Simulation summary

SrPb2Te3 in P-3m1 by DFT (PBEsol) -> V/N 35 Å3/atom
Ta5Ni2 in I4/mmm by HISS -> density of states within about 0.2 eV of the Fermi energy 0.706 states/eV per atom
Pd7Ni in Fm-3m by HISS -> frequency of the lowest Γ-point optical mode (negative values denote imaginary frequencies) 79.26 cm-1
Hg2SiSe2S2 in P1 by DFT (PBEsol) -> electron effective mass 0.15 m_0